Computed values

Formula  Space group  System  Method  Remark  Result
alpha-quartz silica  -  O–Hf defect pair (O$_{i}$–Hf$_{Si}$), in its lowest form at each charge  HSE  depends on the cell's size; not checked against measurements  ΔE$_{form}$ at ε$_{vol}$ = -1.5% (hydrostatic), q = -2, E$_{F}$ at VBM 150 meV; ΔE$_{form}$ at ε$_{vol}$ = +1.5% (hydrostatic), q = -2, E$_{F}$ at VBM -147 meV; E$_{form}$(ε$_{biax}$ = -2%) − E$_{form}$(ε$_{biax}$ = 0), (001) plane, q = -2, E$_{F}$ = E$_{V}$ 514 meV; E$_{form}$(ε$_{biax}$ = +2%) − E$_{form}$(ε$_{biax}$ = 0), (001) plane, q = -2, E$_{F}$ = E$_{V}$ -527 meV; change in defect formation energy at -1% strain under uniaxial stress along [100] for charge state -2, most favorable orientation, Fermi level at the VBM 104 meV; change in defect formation energy at +1% strain under uniaxial stress along [100] for charge state -2, most favorable orientation, Fermi level at the VBM -172 meV
Cu2O  Pn-3m  N on O's site next to N on O's site, in its lowest form at each charge  HSE  the spin is unsure; the supercell may bias an open shell's anisotropy; not checked against measurements  ΔE$_{form}$ at ε$_{vol}$ = -1.5% (hydrostatic), q = +1, E$_{F}$ at VBM -35 meV; ΔE$_{form}$ at ε$_{vol}$ = +1.5% (hydrostatic), q = +1, E$_{F}$ at VBM 35 meV; ΔE$_{f}$ at -2% biaxial strain in the (001) plane, lowest-energy defect orientation, q = +1, E$_{F}$ = E$_{VBM}$ -68 meV; ΔE$_{f}$ at +2% biaxial strain in the (001) plane, lowest-energy defect orientation, q = +1, E$_{F}$ = E$_{VBM}$ 19 meV; change in defect formation energy at -1% strain under uniaxial stress along [110] for charge state +1, most favorable orientation, Fermi level at the VBM 2 meV; change in defect formation energy at +1% strain under uniaxial stress along [110] for charge state +1, most favorable orientation, Fermi level at the VBM 4 meV
zinc-blende ZnSe  F-43m  Li on Zn's site next to a vacancy of Se, in its lowest form at each charge  HSE  not checked against measurements  ΔE$_{form}$ at ε$_{vol}$ = -1.5% (hydrostatic), q = +1, E$_{F}$ at VBM 102 meV; ΔE$_{form}$ at ε$_{vol}$ = +1.5% (hydrostatic), q = +1, E$_{F}$ at VBM -108 meV; ΔE$_{f}$ at -2% biaxial strain in the (001) plane, lowest-energy defect orientation, q = +1, E$_{F}$ = E$_{VBM}$ 146 meV; ΔE$_{f}$ at +2% biaxial strain in the (001) plane, lowest-energy defect orientation, q = +1, E$_{F}$ = E$_{VBM}$ -49 meV; change in defect formation energy at -1% strain under uniaxial stress along [110] for charge state +1, most favorable orientation, Fermi level at the VBM 63 meV; change in defect formation energy at +1% strain under uniaxial stress along [110] for charge state +1, most favorable orientation, Fermi level at the VBM -17 meV
alpha-Al2O3  R-3c  Si on Al's site next to Zr on Al's site, in its lowest form at each charge  HSE  the pair may not be bound; not checked against measurements  ΔE$_{form}$ at ε$_{vol}$ = -1.5% (hydrostatic), q = +2, E$_{F}$ at VBM 201 meV; ΔE$_{form}$ at ε$_{vol}$ = +1.5% (hydrostatic), q = +2, E$_{F}$ at VBM -195 meV; E$_{form}$(ε$_{biax}$ = -2%) − E$_{form}$(ε$_{biax}$ = 0), (001) plane, q = +2, E$_{F}$ = E$_{V}$ 626 meV; E$_{form}$(ε$_{biax}$ = +2%) − E$_{form}$(ε$_{biax}$ = 0), (001) plane, q = +2, E$_{F}$ = E$_{V}$ -156 meV; change in defect formation energy at -1% strain under uniaxial stress along [100] for charge state +2, most favorable orientation, Fermi level at the VBM 106 meV; change in defect formation energy at +1% strain under uniaxial stress along [100] for charge state +2, most favorable orientation, Fermi level at the VBM -31 meV
rutile germanium dioxide  -  Al–Al defect pair (Al$_{Ge}$–Al$_{Ge}$), in its lowest form at each charge  HSE  the pair may not be bound; not checked against measurements  ΔE$_{form}$ at ε$_{vol}$ = -1.5% (hydrostatic), q = -2, E$_{F}$ at VBM 16 meV; ΔE$_{form}$ at ε$_{vol}$ = +1.5% (hydrostatic), q = -2, E$_{F}$ at VBM -20 meV; E$_{form}$(ε$_{biax}$ = -2%) − E$_{form}$(ε$_{biax}$ = 0), (001) plane, q = -2, E$_{F}$ = E$_{V}$ 73 meV; E$_{form}$(ε$_{biax}$ = +2%) − E$_{form}$(ε$_{biax}$ = 0), (001) plane, q = -2, E$_{F}$ = E$_{V}$ -53 meV; strain-induced shift in formation energy for charge state q = -2 with E$_{F}$ at the valence band maximum, uniaxial stress along [100], ε = -1% 22 meV; strain-induced shift in formation energy for charge state q = -2 with E$_{F}$ at the valence band maximum, uniaxial stress along [100], ε = +1% 4 meV
monoclinic HfO2  P21/c  Nb on Hf's site next to Y on Hf's site, in its lowest form at each charge  HSE  not checked against measurements  ΔE^f (q = 0, hydrostatic, ΔV/V$_{0}$ = -1.5%) 54 meV; ΔE^f (q = 0, hydrostatic, ΔV/V$_{0}$ = +1.5%) -63 meV; ΔE$_{form}$ (-2% biaxial strain, (001) plane, q = 0) 75 meV; ΔE$_{form}$ (+2% biaxial strain, (001) plane, q = 0) -105 meV; formation energy relative to the unstrained crystal at -1% strain under [100] uniaxial stress, defect charge 0 14 meV; formation energy relative to the unstrained crystal at +1% strain under [100] uniaxial stress, defect charge 0 -18 meV
zirconium silicate (ZrSiO$_{4}$)  No. 141  vacancy–Y defect pair (V$_{O}$–Y$_{Zr}$), in its lowest form at each charge  HSE  not checked against measurements  ΔE$_{form}$ at ε$_{vol}$ = -1.5% (hydrostatic), q = -1, E$_{F}$ at VBM 86 meV; ΔE$_{form}$ at ε$_{vol}$ = +1.5% (hydrostatic), q = -1, E$_{F}$ at VBM -97 meV; E$_{form}$(ε$_{biax}$ = -2%) − E$_{form}$(ε$_{biax}$ = 0), (001) plane, q = -1, E$_{F}$ = E$_{V}$ 136 meV; E$_{form}$(ε$_{biax}$ = +2%) − E$_{form}$(ε$_{biax}$ = 0), (001) plane, q = -1, E$_{F}$ = E$_{V}$ -189 meV; change in defect formation energy at -1% strain under uniaxial stress along [100] for charge state -1, most favorable orientation, Fermi level at the VBM 21 meV; change in defect formation energy at +1% strain under uniaxial stress along [100] for charge state -1, most favorable orientation, Fermi level at the VBM -53 meV
ordered Hf$_{0.5}$Zr$_{0.5}$O$_{2}$  No. 7  Sr–Si defect pair (Sr$_{Hf}$–Si$_{Hf}$), an ordered alloy, in its lowest form at each charge  HSE  not checked against measurements  ΔE$_{form}$ at ε$_{vol}$ = -1.5% (hydrostatic), q = -2, E$_{F}$ at VBM 210 meV; ΔE$_{form}$ at ε$_{vol}$ = +1.5% (hydrostatic), q = -2, E$_{F}$ at VBM -220 meV; E$_{form}$(ε$_{biax}$ = -2%) − E$_{form}$(ε$_{biax}$ = 0), (001) plane, q = -2, E$_{F}$ = E$_{V}$ 243 meV; E$_{form}$(ε$_{biax}$ = +2%) − E$_{form}$(ε$_{biax}$ = 0), (001) plane, q = -2, E$_{F}$ = E$_{V}$ -460 meV; strain-induced shift in formation energy for charge state q = -2 with E$_{F}$ at the valence band maximum, uniaxial stress along [100], ε = -1% 11 meV; strain-induced shift in formation energy for charge state q = -2 with E$_{F}$ at the valence band maximum, uniaxial stress along [100], ε = +1% -29 meV
cubic Y2O3  Ia-3  Bi on Y's site, in its lowest form at each charge  HSE  not checked against measurements  ΔE$_{form}$ at ε$_{vol}$ = -1.5% (hydrostatic), q = -2, E$_{F}$ at VBM 234 meV; ΔE$_{form}$ at ε$_{vol}$ = +1.5% (hydrostatic), q = -2, E$_{F}$ at VBM -232 meV; ΔE$_{f}$ at -2% biaxial strain in the (001) plane, lowest-energy defect orientation, q = -2, E$_{F}$ = E$_{VBM}$ 237 meV; ΔE$_{f}$ at +2% biaxial strain in the (001) plane, lowest-energy defect orientation, q = -2, E$_{F}$ = E$_{VBM}$ -457 meV; change in defect formation energy at -1% strain under uniaxial stress along [110] for charge state -2, most favorable orientation, Fermi level at the VBM 31 meV; change in defect formation energy at +1% strain under uniaxial stress along [110] for charge state -2, most favorable orientation, Fermi level at the VBM -97 meV
bixbyite indium oxide  -  O–Hf defect pair (O$_{i}$–Hf$_{In}$), in its lowest form at each charge  HSE  the pair may not be bound; the supercell may bias an open shell's anisotropy; not checked against measurements  ΔE$_{form}$ at ε$_{vol}$ = -1.5% (hydrostatic), q = +2, E$_{F}$ at VBM 159 meV; ΔE$_{form}$ at ε$_{vol}$ = +1.5% (hydrostatic), q = +2, E$_{F}$ at VBM -155 meV; ΔE$_{f}$ at -2% biaxial strain in the (001) plane, lowest-energy defect orientation, q = +2, E$_{F}$ = E$_{VBM}$ 215 meV; ΔE$_{f}$ at +2% biaxial strain in the (001) plane, lowest-energy defect orientation, q = +2, E$_{F}$ = E$_{VBM}$ -193 meV; change in defect formation energy at -1% strain under uniaxial stress along [110] for charge state +2, most favorable orientation, Fermi level at the VBM 24 meV; change in defect formation energy at +1% strain under uniaxial stress along [110] for charge state +2, most favorable orientation, Fermi level at the VBM -62 meV
cubic gallium phosphide  -  Ag at the Ga position (Ag$_{Ga}$), in its lowest form at each charge  HSE  not checked against measurements  ΔE$_{form}$ at ε$_{vol}$ = -1.5% (hydrostatic), q = -1, E$_{F}$ at VBM 37 meV; ΔE$_{form}$ at ε$_{vol}$ = +1.5% (hydrostatic), q = -1, E$_{F}$ at VBM -38 meV; ΔE$_{f}$ at -2% biaxial strain in the (001) plane, lowest-energy defect orientation, q = -1, E$_{F}$ = E$_{VBM}$ -110 meV; ΔE$_{f}$ at +2% biaxial strain in the (001) plane, lowest-energy defect orientation, q = -1, E$_{F}$ = E$_{VBM}$ -322 meV; change in defect formation energy at -1% strain under uniaxial stress along [110] for charge state -1, most favorable orientation, Fermi level at the VBM -101 meV; change in defect formation energy at +1% strain under uniaxial stress along [110] for charge state -1, most favorable orientation, Fermi level at the VBM -75 meV
CuAu-I ordered In$_{0.5}$Ga$_{0.5}$As  -  Zn–Sn defect pair (Zn$_{Ga}$–Sn$_{In}$), an ordered alloy, in its lowest form at each charge  HSE  not checked against measurements  ΔE^f (q = 0, hydrostatic, ΔV/V$_{0}$ = -1.5%) 2 meV; ΔE^f (q = 0, hydrostatic, ΔV/V$_{0}$ = +1.5%) -3 meV; ΔE$_{form}$ (-2% biaxial strain, (001) plane, q = 0) 31 meV; ΔE$_{form}$ (+2% biaxial strain, (001) plane, q = 0) -33 meV; formation-energy shift for charge state 0 at -1% strain under uniaxial stress along [100] of the tetragonal cell 8 meV; formation-energy shift for charge state 0 at +1% strain under uniaxial stress along [100] of the tetragonal cell -8 meV
rutile tin dioxide  -  vacancy–Sb defect pair (V$_{O}$–Sb$_{Sn}$), in its lowest form at each charge  HSE  the pair may not be bound; not checked against measurements  ΔE$_{form}$ at ε$_{vol}$ = -1.5% (hydrostatic), q = +3, E$_{F}$ at VBM 14 meV; ΔE$_{form}$ at ε$_{vol}$ = +1.5% (hydrostatic), q = +3, E$_{F}$ at VBM -30 meV; E$_{form}$(ε$_{biax}$ = -2%) − E$_{form}$(ε$_{biax}$ = 0), (001) plane, q = +3, E$_{F}$ = E$_{V}$ -96 meV; E$_{form}$(ε$_{biax}$ = +2%) − E$_{form}$(ε$_{biax}$ = 0), (001) plane, q = +3, E$_{F}$ = E$_{V}$ -52 meV; strain-induced shift in formation energy for charge state q = +3 with E$_{F}$ at the valence band maximum, uniaxial stress along [100], ε = -1% -13 meV; strain-induced shift in formation energy for charge state q = +3 with E$_{F}$ at the valence band maximum, uniaxial stress along [100], ε = +1% -6 meV
diamond-cubic germanium  -  In–vacancy pair (V$_{Ge}$–In$_{Ge}$), in its lowest form at each charge  HSE  -  ΔE^f (q = 0, hydrostatic, ΔV/V$_{0}$ = -1.5%) -118 meV; ΔE^f (q = 0, hydrostatic, ΔV/V$_{0}$ = +1.5%) 103 meV; change in defect formation energy at -2% biaxial strain in the (001) plane, most favorable orientation, charge state 0 -317 meV; change in defect formation energy at +2% biaxial strain in the (001) plane, most favorable orientation, charge state 0 93 meV; change in defect formation energy at -1% strain under uniaxial stress along [110] for charge state 0, most favorable orientation -110 meV; change in defect formation energy at +1% strain under uniaxial stress along [110] for charge state 0, most favorable orientation -32 meV
wurtzite zinc oxide  No. 186  Si–N defect pair (Si$_{Zn}$–N$_{O}$), in its lowest form at each charge  HSE  not checked against measurements  ΔE$_{form}$ at ε$_{vol}$ = -1.5% (hydrostatic), q = +1, E$_{F}$ at VBM -48 meV; ΔE$_{form}$ at ε$_{vol}$ = +1.5% (hydrostatic), q = +1, E$_{F}$ at VBM 43 meV; E$_{form}$(ε$_{biax}$ = -2%) − E$_{form}$(ε$_{biax}$ = 0), (001) plane, q = +1, E$_{F}$ = E$_{V}$ -48 meV; E$_{form}$(ε$_{biax}$ = +2%) − E$_{form}$(ε$_{biax}$ = 0), (001) plane, q = +1, E$_{F}$ = E$_{V}$ 50 meV; change in defect formation energy at -1% strain under uniaxial stress along [100] for charge state +1, most favorable orientation, Fermi level at the VBM 10 meV; change in defect formation energy at +1% strain under uniaxial stress along [100] for charge state +1, most favorable orientation, Fermi level at the VBM 23 meV
Co  Fm-3m  Sn on Co's site  RPBE  this method missed its lab check  hydrostatic strain-induced shift in formation energy at ΔV/V = -1.5% 163 meV; hydrostatic strain-induced shift in formation energy at ΔV/V = +1.5% -156 meV; formation energy shift under -2% in-plane biaxial strain on (111) 328 meV; formation energy shift under +2% in-plane biaxial strain on (111) -289 meV; ΔE$_{f}$ at -1% strain under uniaxial stress along [100] 29 meV; ΔE$_{f}$ at +1% strain under uniaxial stress along [100] -28 meV
zinc-blende GaAs  F-43m  Ga on As's site next to Te on As's site, in its lowest form at each charge  HSE  -  ΔE^f (q = 0, hydrostatic, ΔV/V$_{0}$ = -1.5%) 120 meV; ΔE^f (q = 0, hydrostatic, ΔV/V$_{0}$ = +1.5%) -120 meV; change in defect formation energy at -2% biaxial strain in the (001) plane, most favorable orientation, charge state 0 114 meV; change in defect formation energy at +2% biaxial strain in the (001) plane, most favorable orientation, charge state 0 -236 meV; change in defect formation energy at -1% strain under uniaxial stress along [110] for charge state 0, most favorable orientation 0 meV; change in defect formation energy at +1% strain under uniaxial stress along [110] for charge state 0, most favorable orientation -64 meV
wurtzite aluminum nitride  -  vacancy–Sc defect pair (V$_{Al}$–Sc$_{Al}$), in its lowest form at each charge  HSE  not checked against measurements  ΔE$_{form}$ at ε$_{vol}$ = -1.5% (hydrostatic), q = -1, E$_{F}$ at VBM 192 meV; ΔE$_{form}$ at ε$_{vol}$ = +1.5% (hydrostatic), q = -1, E$_{F}$ at VBM -208 meV; E$_{form}$(ε$_{biax}$ = -2%) − E$_{form}$(ε$_{biax}$ = 0), (001) plane, q = -1, E$_{F}$ = E$_{V}$ 747 meV; E$_{form}$(ε$_{biax}$ = +2%) − E$_{form}$(ε$_{biax}$ = 0), (001) plane, q = -1, E$_{F}$ = E$_{V}$ -906 meV; change in defect formation energy at -1% strain under uniaxial stress along [100] for charge state -1, most favorable orientation, Fermi level at the VBM 142 meV; change in defect formation energy at +1% strain under uniaxial stress along [100] for charge state -1, most favorable orientation, Fermi level at the VBM -162 meV
hexagonal lanthanum oxide  -  vacancy–Hf defect pair (V$_{O}$–Hf$_{La}$), in its lowest form at each charge  HSE  not checked against measurements  ΔE$_{form}$ at ε$_{vol}$ = -1.5% (hydrostatic), q = +1, E$_{F}$ at VBM -35 meV; ΔE$_{form}$ at ε$_{vol}$ = +1.5% (hydrostatic), q = +1, E$_{F}$ at VBM 16 meV; E$_{form}$(ε$_{biax}$ = -2%) − E$_{form}$(ε$_{biax}$ = 0), (001) plane, q = +1, E$_{F}$ = E$_{V}$ -132 meV; E$_{form}$(ε$_{biax}$ = +2%) − E$_{form}$(ε$_{biax}$ = 0), (001) plane, q = +1, E$_{F}$ = E$_{V}$ 169 meV; change in defect formation energy at -1% strain under uniaxial stress along [100] for charge state +1, most favorable orientation, Fermi level at the VBM -20 meV; change in defect formation energy at +1% strain under uniaxial stress along [100] for charge state +1, most favorable orientation, Fermi level at the VBM 2 meV
β-gallium oxide  -  Zn–Cl defect pair (Zn$_{Ga}$–Cl$_{O}$), in its lowest form at each charge  HSE  not checked against measurements  ΔE^f (q = 0, hydrostatic, ΔV/V$_{0}$ = -1.5%) 188 meV; ΔE^f (q = 0, hydrostatic, ΔV/V$_{0}$ = +1.5%) -184 meV; ΔE$_{form}$ (-2% biaxial strain, (001) plane, q = 0) 314 meV; ΔE$_{form}$ (+2% biaxial strain, (001) plane, q = 0) -292 meV; formation energy relative to the unstrained crystal at -1% strain under [100] uniaxial stress, defect charge 0 18 meV; formation energy relative to the unstrained crystal at +1% strain under [100] uniaxial stress, defect charge 0 -16 meV
fluorite-type cobalt disilicide  No. 225  Y at the Co position (Y$_{Co}$)  GGA-PBEsol  not checked against measurements  hydrostatic strain-induced shift in formation energy at ΔV/V = -1.5% 385 meV; hydrostatic strain-induced shift in formation energy at ΔV/V = +1.5% -383 meV; E$_{f}$(ε) − E$_{f}$(0) for biaxial strain ε = -2% in the (001) plane, most favorable orientation 282 meV; change in defect formation energy at -1% strain under uniaxial stress along [100], most favorable orientation 18 meV; change in defect formation energy at +1% strain under uniaxial stress along [100], most favorable orientation -94 meV
wurtzite GaN  P63mc  Ca on Ga's site next to a vacancy of N, in its lowest form at each charge  HSE  not checked against measurements  ΔE$_{form}$ at ε$_{vol}$ = -1.5% (hydrostatic), q = +1, E$_{F}$ at VBM 204 meV; ΔE$_{form}$ at ε$_{vol}$ = +1.5% (hydrostatic), q = +1, E$_{F}$ at VBM -212 meV; E$_{form}$(ε$_{biax}$ = -2%) − E$_{form}$(ε$_{biax}$ = 0), (001) plane, q = +1, E$_{F}$ = E$_{V}$ 497 meV; E$_{form}$(ε$_{biax}$ = +2%) − E$_{form}$(ε$_{biax}$ = 0), (001) plane, q = +1, E$_{F}$ = E$_{V}$ -444 meV; change in defect formation energy at -1% strain under uniaxial stress along [100] for charge state +1, most favorable orientation, Fermi level at the VBM 109 meV; change in defect formation energy at +1% strain under uniaxial stress along [100] for charge state +1, most favorable orientation, Fermi level at the VBM -65 meV
zinc-blende ZnTe  -  H–N defect pair (H$_{i}$–N$_{Te}$), in its lowest form at each charge  HSE  not checked against measurements  ΔE^f (q = 0, hydrostatic, ΔV/V$_{0}$ = -1.5%) -102 meV; ΔE^f (q = 0, hydrostatic, ΔV/V$_{0}$ = +1.5%) 94 meV; change in defect formation energy at -2% biaxial strain in the (001) plane, most favorable orientation, charge state 0 -139 meV; change in defect formation energy at +2% biaxial strain in the (001) plane, most favorable orientation, charge state 0 105 meV; change in defect formation energy at -1% strain under uniaxial stress along [110] for charge state 0, most favorable orientation -56 meV; change in defect formation energy at +1% strain under uniaxial stress along [110] for charge state 0, most favorable orientation 1 meV
cubic cadmium telluride  -  tellurium divacancy (V$_{Te}$–V$_{Te}$), in its lowest form at each charge  HSE  not checked against measurements  ΔE$_{form}$ at ε$_{vol}$ = -1.5% (hydrostatic), q = +2, E$_{F}$ at VBM 88 meV; ΔE$_{form}$ at ε$_{vol}$ = +1.5% (hydrostatic), q = +2, E$_{F}$ at VBM -112 meV; ΔE$_{f}$ at -2% biaxial strain in the (001) plane, lowest-energy defect orientation, q = +2, E$_{F}$ = E$_{VBM}$ 155 meV; ΔE$_{f}$ at +2% biaxial strain in the (001) plane, lowest-energy defect orientation, q = +2, E$_{F}$ = E$_{VBM}$ 51 meV; change in defect formation energy at -1% strain under uniaxial stress along [110] for charge state +2, most favorable orientation, Fermi level at the VBM 90 meV; change in defect formation energy at +1% strain under uniaxial stress along [110] for charge state +2, most favorable orientation, Fermi level at the VBM 2 meV